Compound, Space group, System, Theory, Remark, RPBE energy of O2 fragments coadsorbed on neighboring sites [eV]
Na2PtAu3, No. 166, (10-11) surface, RPBE, "on (10−11), next to Au, Na and Pt", -0.23